Calculated properties

Ca on Ga's site next to Li on Ga's site in wurtzite GaN in P63mc (charge -2, spin 1/2, about Cs symmetry, nucleus: Ga with 4 N at 1.92 to 1.96 Å, 4.65 Å from the atom with the most spin, mean of 2 alike) was studied in DD-PBE0 on HSE06 geometries, where its ⁶⁹Ga nuclear quadrupole coupling eQV_zz/h equals 4.77 MHz and its ∫(ρ↑ − ρ↓) dV over the atom's Voronoi cell equals 0.002 electrons.